Formula & Case & Theory & Remark & Initial-state O 1s core-level shift (CLS) from the mean O binding energy in the defect-free film [eV] & Change in the atom's initial-state O 1s binding energy on introducing the defect [eV] \\
\hline
low-density non-crystalline InGaZnO$_{4}$ (mass density 4.75 g/cm³) & O atom (bonded to 1 In and 2 Ga; 2.97 Å from the defect) at an O vacancy (charge +2; the missing O was bonded to 2 In and 1 Ga; nearest metals In at 1.9 Å, In at 2.5 Å, Ga at 2.7 Å, Ga at 3.4 Å and In at 3.8 Å) & r²SCAN & not checked against measurements; a learned potential made the glass; without the cell's charged background, about 0.2 eV higher per unit of positive charge; with the core hole its sign may differ & -0.23 & -0.42 \\